Calculated properties

| crystal | symmetry | method | result | experiment |
|---|---|---|---|---|
| LiScS2 | R3m | PBE | crystal density 2.060 g/cm3; ⟨d_NN⟩ 2.397 Å; lattice constant a 4.097 Å; lattice parameter c 19.31 Å; average Sc-site bond length (4 nearest neighbors) 2.471 Å | - |
| hcp Ta | P6₃/mmc | PBEsol | crystal density 16.64 g/cm3; ⟨d_NN⟩ 2.864 Å; lattice constant a 2.864 Å; lattice parameter c 5.084 Å; d_min(Ta–any atom) 2.864 Å | Ta (Im-3m): density = 16600 kg/m³, or 16.6 g/cm³ (at STP) |